Simulation summary

According to r2SCAN ΔSCF on r2SCAN+rVV10 geometries, a Ti atom (bonded to 4 Cl, and to 2 N of the surface) of intact adsorbed TiCl4 on bare GaN(10-10) (coverage 1.01 per nm²) (remark: not checked against measurements; partly dissociated, with a bond stretched by over 18%; less sure for a transition metal in a compound) has a Ti 2p3/2 binding-energy shift excluding final-state relaxation, relative to Ti coordinated to 4 Cl in gaseous TiCl4 of -0.28 eV.